First-principles data

r2SCAN meta-GGA gives Ag11CuV12F72 [C2/m, #12] an atomic volume of 15 A^3/atom.
HSE06 hybrid DFT predicts that CON6 [Pnma] has a calculated band gap E_g of 4.9 eV.
r2SCAN meta-GGA predicts that Ce3Os2Ge7 [Cmmm, #65] has a calculated band gap E_g of 0.0 eV.
r2SCAN meta-GGA gives Zr5FeSb3 [P6_3/mcm, #193] (spin polarization neglected) a density ρ of 7.79 g/cm^3, an energy of cohesion of 5.15 eV per atom and a density of states at the Fermi energy of 0.641 per eV per atom.
r²SCAN+rVV10 gives the (001) surface of TiGeTe6 [C2/m] a surface energy per unit area of 0.2 J m⁻².
r2SCAN meta-GGA gives CaCu2O4 [I41/a] a density ρ of 5.02 g/cm^3, an energy above the convex hull of competing phases of -76 meV/atom and an energy of cohesion of 4.54 eV per atom.
r2SCAN meta-GGA gives the (031) surface plane of cementite-type Pd3P a surface energy per unit area of 1.3 J m⁻².
RPBE gives the (100) surface plane of manganese metal (Mn) [P4_132, #213] (remark: relaxed again to a volume 13% smaller than its try's) an adsorption energy of atomic oxygen at the GGA-RPBE level of -1.44 eV, an adsorption energy of atomic carbon at the GGA-RPBE level of 0.84 eV and a DFT-RPBE ΔΔE_ads(C − O) of 2.28 eV.
r2SCAN meta-GGA gives the (211) surface of BeZnSi2P4 [I-4] a surface energy per unit area of 1.1 J m⁻².
r2SCAN meta-GGA gives Sr2Ni [C2/m] an atomic volume of 38 A^3/atom.
r²SCAN+U gives Zn4Cr3P8O28Se [P1, #1] a G of 35 GPa and a modulus of elasticity of 89 GPa.
r2SCAN meta-GGA gives Co11AuGa24 [I4/mmm, #139] a formation enthalpy of -0.2 eV per atom.
r²SCAN+U+rVV10 predicts that CdNbOF5·4H2O [P21] has an atomic volume of 10 A^3/atom.
r2SCAN meta-GGA predicts that YIr2O6 [P-31m, #162] has a formation enthalpy of -1.7 eV per atom.
HSE06+D3 gives CsLaZnTe3 [Cmcm, #63] a calculated minimum direct energy gap of 2.23 eV, a calculated SOC-corrected band gap of 1.89 eV, a density ρ of 5.53 g/cm^3 and an energy above the convex hull of competing phases of 11 meV/atom. In the lab, CsLaZnTe3 (Cmcm) shows a band gap of 2.12 eV (orthorhombic, approximate) and a density of 5.248 g/cm³ (orthorhombic, 153 K, calculated from X-ray cell).
r2SCAN meta-GGA predicts that the neutral point defect V_Se in Sc2InSe [P6_3/mmc, #194] has a M_tot(with vacancy) − M_tot(pristine) of 0.00 μ_B.